Simulation summary

* gas-phase bond cleavage of the LuO cation yielding Lu + O⁺: ωB97M-V//ωB97X-D3(BJ) (remark: not checked against measurements; includes a large, rough spin-orbit shift; an atom's spin-orbit lowering may be too small) dissociation energy at 0 K 13.55 eV